Calculated properties

## SiO2 (space group Cmcm), +1% biaxial strain in the (100) plane, other dimensions held
r²SCAN results
remark: doubtful
direction-averaged hole mass mh (harmonic mean): 2.082 m0

## CdZnS2 (space group P3m1), under 6 GPa pressure
PBE+D3+SOC results
direction-averaged hole mass mh (harmonic mean): 0.516 m0

## RuSbS (space group P2_1/c)
GLLB-SC results
remark: doubtful
direction-averaged hole mass mh (harmonic mean): 0.623 m0

## cubic antiperovskite Na3OCl, (111) in-plane biaxial strain of +1%
PBEsol+D3(BJ) results
direction-averaged hole mass mh (harmonic mean): 1.643 m0
strain energy per atom: 0.754 meV/atom
average in-plane stress (tensile positive): 0.728 GPa

## InGaAl2N4 (space group Cm), (001) in-plane biaxial strain of +1%
PBEsol results
direction-averaged hole mass mh (harmonic mean): 0.764 m0
strain energy per atom: 2.216 meV/atom
average in-plane stress (tensile positive): 3.074 GPa

## CaTiO3 (space group Amm2)
PBEsol results
direction-averaged hole mass mh (harmonic mean): 1.259 m0

## W3MoSe8 (space group Pmm2)
PBE results
direction-averaged hole mass mh (harmonic mean): 0.832 m0

## W2TeO9 (space group Cmmm), +4.5% shear strain between [100] and [001]
LDA results
direction-averaged hole mass mh (harmonic mean): 1.681 m0

## Mg4CuGaO6 (space group P2/m)
mBJ results
remark: doubtful
direction-averaged hole mass mh (harmonic mean): 4.164 m0

## MgSnO2 (space group P4mm), under 2 GPa pressure
r2SCAN+D3(BJ) results
direction-averaged hole mass mh (harmonic mean): 1.023 m0

## GaBN2 (space group Pmm2)
r2SCAN+D3(BJ) results
remark: doubtful
direction-averaged hole mass mh (harmonic mean): 0.713 m0

## Sc3Y2N5 (space group I4/mmm)
r²SCAN results
direction-averaged hole mass mh (harmonic mean): 0.361 m0